According to DFT-PBEsol, the (311) body-centered cubic gold surface (film thickness 6.4 Å) has a work function Φ of 5.21 eV. When Au (Fm-3m) is measured, the work function is 5.3 eV (approximate value).

According to HSE03+SOC, the (100) W2GeSi3 surface (space group P21/m) (film thickness 9.1 Å) has a work function Φ of 4.56 eV.

According to DFT-r2SCAN, the (110) CrMo surface (space group Pm-3m) (film thickness 10.5 Å) has a work function Φ of 4.66 eV.

At the MS-PBEl level, the (010) Cr3V4 surface (space group Cm) (film thickness 7.2 Å) shows a work function Φ of 3.79 eV.

According to DFT-PBEsol, a (100) thin film of Ca4Sb2N (roughly 10 angstroms thick, using the ordered phase's crystallographic axes, outermost calcium atoms replaced by barium) has a work function Φ of 3.66 eV.

According to DFT-r2SCAN, the (010) Zr2Hf4CN5 surface (space group C2/m) (film thickness 9.6 Å) has a work function Φ of 2.99 eV.

At the DFT-r2SCAN level, a sheet of PtSe4 shows a work function Φ of 5.07 eV.

At the DFT-PBEsol level, the (100) surface of Mg2ScZn (space group I4/mmm) (9.0 Å film) shows a work function Φ of 3.69 eV.

According to DFT-PBEsol, the (10-11) AgPt2Sc4 surface (space group R-3m) (film thickness 7.9 Å) has a work function Φ of 3.13 eV.

According to DFT-HSE06, the (010) PtLu2 surface (space group Pnma) (film thickness 9.2 Å) has a work function Φ of 3.17 eV.

At the r2SCAN+D3(BJ)-ATM level, the (10-10) In3CuIr2Mg3 surface (space group P-62m) (film thickness 19.8 Å) shows a work function Φ of 4.17 eV.

According to DFT-r2SCAN, the (010) Ni4Ru surface (space group Immm) (film thickness 5.3 Å) (remark: doubtful) has a work function Φ of 4.90 eV.

According to r2SCAN+SOC, the (100) Ag5Pt4 surface (space group I4/mmm) (film thickness 8.5 Å) has a work function Φ of 4.54 eV.

According to DFT-PBEsol, the (110) ZnScY2 surface (space group P4mm) (film thickness 4.8 Å) has a work function Φ of 3.18 eV.

According to DFT-HSE06, the (001) surface of GaAl2PAs2 (space group Immm) (22.7 Å film) has a work function Φ of 4.75 eV.

According to DFT (LDA), the (010) CuSbSe surface (space group Pnma) (film thickness 10.2 Å) has a work function Φ of 5.00 eV.